DFT results

formula	symmetry	system	functional	result	experiment
BaYbB$_{2}$O$_{6}$	R$\bar{3}$	-	PBEsol	crystal density 5.177 g/cm^3; mean nearest-neighbour (NN) spacing 1.587 Å; lattice parameter along the a axis 5.199 Å; lattice constant c 17.60 Å; Yb-site bond length averaged over the 6 nearest neighbours 2.194 Å	-
Cs$_{2}$SnPbSb$_{2}$ (cesium tin lead antimonide)	Pm	-	HSE06	crystal density 5.440 g/cm^3; mean nearest-neighbour (NN) spacing 3.226 Å; average nearest-neighbor distance around Sn (CN = 3) 2.944 Å; average nearest-neighbor distance around Pb (CN = 3) 3.016 Å	-
ordered Ga$_{1.5}$Al$_{0.5}$NSb	Cmm2	-	r²SCAN	crystal density 5.681 g/cm^3; mean nearest-neighbour (NN) spacing 2.140 Å; lattice parameter along the a axis 6.573 Å; lattice parameter b 8.002 Å; lattice constant c 5.643 Å; Sb-site bond length averaged over the 4 nearest neighbours 2.681 Å	-
Ba2MgAs2	Cmc21	-	r²SCAN	crystal density 4.550 g/cm^3; mean nearest-neighbour (NN) spacing 2.934 Å; lattice parameter along the a axis 4.599 Å; lattice parameter b 17.39 Å; lattice constant c 8.193 Å; avg. 1NN shell distance (As site) 3.143 Å	-
Zr$_{2}$Sn$_{3}$S$_{7}$Se$_{3}$	P3m1	-	rVV10	crystal density 4.558 g/cm^3; mean nearest-neighbour (NN) spacing 2.640 Å; lattice parameter along the a axis 3.769 Å; lattice constant c 29.61 Å; Zr-site bond length averaged over the 6 nearest neighbours 2.658 Å	-
BTaO$_{4}$	F$\bar{4}$3m	-	r²SCAN	crystal density 3.876 g/cm^3; mean nearest-neighbour (NN) spacing 1.520 Å; lattice parameter along the a axis 7.596 Å; Ta-site bond length averaged over the 4 nearest neighbours 1.831 Å	BTaO4 (behierite, I41/amd): density = 7.86 g/cm³
Ba4Po3Te	Pm-3m	-	r²SCAN	crystal density 5.871 g/cm^3; mean nearest-neighbour (NN) spacing 3.586 Å; lattice parameter along the a axis 7.171 Å; average nearest-neighbor distance around Po (CN = 6) 3.586 Å; average nearest-neighbor distance around Te (CN = 6) 3.586 Å	-
Ga$_{3}$BNSb$_{3}$	Cm	-	r²SCAN	crystal density 5.680 g/cm^3; mean nearest-neighbour (NN) spacing 2.142 Å; lattice parameter along the a axis 12.80 Å; lattice parameter b 3.937 Å; lattice constant c 7.054 Å; lattice parameter β (conventional cell) 99.77 degrees	-
GaN	R3m	-	r²SCAN	crystal density 6.113 g/cm^3; mean nearest-neighbour (NN) spacing 1.947 Å; lattice parameter along the a axis 3.181 Å; lattice constant c 38.92 Å; Ga-site bond length averaged over the 4 nearest neighbours 1.948 Å	GaN (zincblende, wurtzite): density = 6.1 g/cm³ (300 K)
ordered In$_{0.2}$Al$_{0.8}$Sb$_{0.4}$P$_{0.6}$	Cm	-	r²SCAN	crystal density 3.756 g/cm^3; mean nearest-neighbour (NN) spacing 2.445 Å; lattice parameter along the a axis 13.69 Å; lattice parameter b 4.126 Å; lattice constant c 10.04 Å; lattice parameter β (conventional cell) 119.3 degrees	-
ordered Mg$_{0.5}$Cd$_{0.25}$Zn$_{0.25}$Se	R3m	-	HSE06	crystal density 4.296 g/cm^3; mean nearest-neighbour (NN) spacing 2.547 Å; lattice parameter along the a axis 4.197 Å; lattice constant c 41.22 Å; Se-site bond length averaged over the 4 nearest neighbours 2.573 Å	-
Pb$_{3}$GeSi$_{10}$	R3m	-	r²SCAN	crystal density 4.806 g/cm^3; mean nearest-neighbour (NN) spacing 2.413 Å; lattice parameter along the a axis 4.072 Å; lattice constant c 70.36 Å; Pb-site bond length averaged over the 4 nearest neighbours 2.646 Å	-
ordered Mg$_{0.75}$Hg$_{0.25}$O	Pmmm	-	r²SCAN	crystal density 6.466 g/cm^3; mean nearest-neighbour (NN) spacing 2.120 Å; lattice parameter along the a axis 3.094 Å; lattice parameter b 4.385 Å; lattice constant c 6.388 Å; Hg-site bond length averaged over the 6 nearest neighbours 2.339 Å	-
NbCuB (niobium copper boride)	P$\bar{6}$2m	-	PBEsol	crystal density 8.272 g/cm^3; mean nearest-neighbour (NN) spacing 2.297 Å; lattice parameter along the a axis 5.867 Å; lattice constant c 3.379 Å; Cu-site bond length averaged over the 12 nearest neighbours 2.499 Å	-
In$_{3}$Ga$_{3}$As$_{4}$P$_{2}$	P3m1	-	r²SCAN	crystal density 5.127 g/cm^3; mean nearest-neighbour (NN) spacing 2.484 Å; lattice parameter along the a axis 4.112 Å; lattice constant c 20.25 Å; P-site bond length averaged over the 4 nearest neighbours 2.494 Å	-
ScAlB$_{4}$ (scandium aluminum boride)	P6/mmm	2 + 2 superlattice	r²SCAN	crystal density 3.471 g/cm^3; mean nearest-neighbour (NN) spacing 1.985 Å; lattice parameter along the a axis 3.061 Å; lattice constant c 13.59 Å; average nearest-neighbor distance around Sc (CN = 12) 2.513 Å; average nearest-neighbor distance around Al (CN = 12) 2.391 Å	-